{"formula": "InRh₂Pu₂", "sg": "#127", "xc": "r²SCAN", "K_0 [GPa]": 104}
{"formula": "Rh₅Mo₄Mg", "sg": "#123", "xc": "r²SCAN", "magnesium electric field gradient (V_zz) [×10²¹ V/m²]": 0.04}
{"formula": "TlAuCs", "sg": "#14", "xc": "r²SCAN", "formation energy from the elements [eV per atom]": -0.24}
{"formula": "MgSrBaSb₂", "sg": "#36", "xc": "r2SCAN+rVV10", "Mg–Sb nearest-neighbor distance [Å]": 2.87, "Sr–Sb nearest-neighbor distance [Å]": 3.27, "Ba–Sb nearest-neighbor distance [Å]": 3.50}
{"formula": "AlCr", "sg": "#129", "xc": "r²SCAN", "average Bader volume of Cr [Å^3]": 14.3, "average Bader volume of Al [Å^3]": 12.9}
{"formula": "Sn₂La₅P₂", "sg": "#64", "xc": "r2SCAN+rVV10", "400–700 nm absorption cross section per volume of a sphere in water in the small-particle limit [μm²/μm³]": 15, "700–1350 nm absorption cross section per volume of a sphere in water in the small-particle limit [μm²/μm³]": 8.0}
{"formula": "Mg₃Pr", "sg": "#225", "xc": "r²SCAN", "n(Pr 5d) per atom summed over filled states": 3.5, "centroid of the occupied Pr 5d PDOS (E_F = 0) [eV]": -1.45}
{"formula": "NbCuF₆", "sg": "#148", "xc": "r²SCAN", "in-plane (ab) hole effective mass [m0]": 4.9, "c-axis hole effective mass [m0]": 4.3}
{"formula": "Be₁₃Pr", "sg": "#226", "xc": "r²SCAN", "K_0 [GPa]": 110}
{"formula": "Mg₆ScY₅", "sg": "#65", "xc": "r²SCAN", "formation energy from the elements [eV per atom]": -0.09}
{"formula": "Fe₇O₈", "sg": "#2", "xc": "r2SCAN+U", "hydrostatic pressure coefficient of the energy gap [meV/GPa]": -7.9, "computed dE_g/d ln V [eV]": 1.22, "computed hydrostatic deformation potential of the lowest direct gap (dE/d ln V) [eV]": 0.81, "log-log slope of magnetic moment versus volume": 0.09, "bulk modulus [GPa]": 155}
{"formula": "Ba6La2Al4O15", "sg": "P2/c", "xc": "r²SCAN", "average Bader volume of Ba [Å^3]": 24.1, "average Bader volume of La [Å^3]": 17.9, "average Bader volume of Al [Å^3]": 3.6, "average Bader volume of O [Å^3]": 16.9}
{"formula": "ZnSeO₄", "sg": "#31", "xc": "r2SCAN shifted to the HSE06 gap", "n_∞": 1.84, "ε_∞": 3.39, "optical constant n at 589 nm": 1.87, "long-wavelength birefringence": 0.066, "refractive-index anisotropy at 589 nm": 0.070, "reciprocal dispersive power": 45}
{"formula": "Cr₄NiZnSe₈", "sg": "#216", "xc": "r²SCAN", "net magnetization [T]": 0.41, "degree of spin polarisation at the Fermi energy [%]": 99}
{"formula": "SrCoP₂O₈", "sg": "#2", "xc": "r2SCAN+U", "splitting between the top valence band and the next same-spin band [eV]": 0.14}
{"formula": "Sn₃PdIr₂Sc₃", "sg": "#189", "xc": "r²SCAN", "lightness (L*)": 74, "CIELAB red-green coordinate a*": 1, "CIE b*": 0.00, "colour coordinate C* (CIELAB)": 1}
{"formula": "Cu₈HfMg₃", "sg": "#156", "xc": "r²SCAN", "interband ε_2 at 3 eV": 8.6, "interband ε_2 at 5 eV": 6.2}
{"formula": "Ni₆Zr₅Mg", "sg": "#71", "xc": "r²SCAN", "real permittivity ε′ at 633 nm": 2.5, "optical dielectric constant (imaginary part, 633 nm)": 14}
{"formula": "TmLiKF₅", "sg": "#14", "xc": "r²SCAN", "abs(C_Q) for Li [MHz]": 0.096, "highest Li NQR frequency [MHz]": 0.049}
{"formula": "Mo2Pd5Pt5", "sg": "C2/m", "xc": "r²SCAN", "unscreened plasma energy of the conduction electrons [eV]": 2.74, "smallest principal Drude plasma energy ħω_p [eV]": 2.47, "plasmonic quality factor −ε_1/ε_2 at 633 nm": 0.30, "solar absorptance of an opaque sample [%]": 29, "luminous transmittance of a 10 nm thick film [%]": 9, "width of the hyperbolic frequency range [eV]": 0.00}
{"formula": "Fe3Pt12Zn", "sg": "P4/mmm", "xc": "r²SCAN", "Bader partial charge averaged over Fe sites [e]": 1.05, "Bader partial charge averaged over Pt sites [e]": -0.33, "Bader partial charge averaged over Zn sites [e]": 0.79}
{"formula": "GaFeZr", "sg": "#74", "xc": "r²SCAN", "n(Zr 4d) per atom summed over filled states": 3.1, "centroid of the occupied Zr 4d PDOS (E_F = 0) [eV]": -1.96, "n(Fe 3d) per atom summed over filled states": 6.7, "centroid of the occupied Fe 3d PDOS (E_F = 0) [eV]": -2.44, "n(Ga 4s) per atom summed over filled states": 1.1, "centroid of the occupied Ga 4s PDOS (E_F = 0) [eV]": -7.23}
{"formula": "TiRh3Ge2", "sg": "P63/mmc", "xc": "r²SCAN", "interband ε_2 at 3 eV": 22, "interband ε_2 at 5 eV": 8.3}
{"formula": "Ga₄CoCa₂Ge₂", "sg": "#139", "xc": "r²SCAN", "lightness (L*)": 76, "CIELAB red-green coordinate a*": 2, "CIE b*": 5, "colour coordinate C* (CIELAB)": 5}